Computed values

vdW-DF3-opt1 gives Cs3Te2Se2 (space group P-1) a computed band gap of 0.00 eV.
SCAN0 predicts that MgSO4 (space group F-43m) has a computed band gap of 8.22 eV.
HISS gives a (100) film of CaRuSn (about 9 Å thick (on the ordered crystal's own axes), with Sr for the outermost Ca) a computed band gap of 0.00 eV.
r²SCAN gives a Fe8Si(101) slab (space group I4/mmm) (12.5 Å thick film) a computed band gap of 0.00 eV.
r2SCAN+D3(BJ)-ATM predicts that AgPdZnSi2 (space group C2) has a computed band gap of 0.00 eV.
LDA gives SnGeC2 (space group Amm2) a computed band gap of 0.00 eV.
LDA predicts that Zr3As2 (space group Pnma) has a computed band gap of 0.00 eV.
HSE06 predicts that the (101) surface of Zr4NiGa (space group P4/mcc) (8.2 Å film) has a computed band gap of 0.00 eV.
HISS gives Hf2Au2In (space group P4_2/mnm) a computed band gap of 0.00 eV.
HSE06+D3(BJ) gives a nanosheet of ordered ZrS0.5Se0.5Te (space group Pm) (thickness of 4 layers) (remark: doubtful) a computed band gap of 0.27 eV.
HSE06 predicts that ScPdAuAg (space group I-4m2) has a computed band gap of 0.00 eV.
HSE06 gives the (111) surface of TaH2 (space group Fm-3m) (5.2 Å film) a computed band gap of 0.00 eV.
r²SCAN gives the (10-10) surface of layered LiMoO2 (space group R-3m) (4.0 Å film) a computed band gap of 0.00 eV.
vdW-DF-C09 gives W4Mo4Cr (space group Fmmm) a computed band gap of 0.00 eV.
HSE06 gives a Sn2HgS3(100) slab (space group I4/mmm) (7.9 Å thick film) a computed band gap of 1.93 eV.
HISS gives MgCdTe2 (space group P4/mmm) a computed band gap of 0.00 eV.
PBEsol predicts that Ta3Mo (space group P2_1/m) has a computed band gap of 0.00 eV.
r²SCAN gives a Ga3NPSb(010) slab (space group Cm) (5.6 Å thick film) a computed band gap of 0.85 eV.
HSE06 predicts that TiIr2 (space group Pnma) has a computed band gap of 0.00 eV.
PBEsol predicts that Co4NiAl3 (space group R3m) has a computed band gap of 0.00 eV.
HISS predicts that a sheet of RhPCl2 (space group P3m1) (3 layers) has a computed band gap of 2.13 eV.
r²SCAN gives a RaSnF6(11-20) slab (space group R-3) (11.3 Å thick film) a computed band gap of 6.03 eV.
r²SCAN predicts that an AgCuF6(11-20) slab (space group R-3) (7.9 Å thick film) has a computed band gap of 0.16 eV.
HSE06 predicts that Ta3W5 (space group P4/mmm) has a computed band gap of 0.00 eV.
HSE06 gives a Hf2Ni4ZnAl(10-10) slab (space group P-3m1) (3.5 Å thick film) a computed band gap of 0.00 eV.
sX-LDA gives Au2HgSiSTe3 (space group Cm) a computed band gap of 0.62 eV.
HSE06 gives an InAl2P3(010) slab (space group Cc) (5.9 Å thick film) a computed band gap of 1.32 eV.
optPBE-vdW predicts that YLuInSc3Pd6 (space group Imm2) has a computed band gap of 0.00 eV.
WC predicts that a nanosheet of Ta3WSe8 (space group Cm) (thickness of 2 layers) has a computed band gap of 0.00 eV.
HSE06 predicts that RuIr2 (space group Immm) has a computed band gap of 0.00 eV.
HSE06 predicts that a UTcC2(001) slab (space group Pnma) (16.4 Å thick film) has a computed band gap of 0.00 eV.
HSE06 predicts that SnGeSeTe (space group Pm) has a computed band gap of 0.80 eV.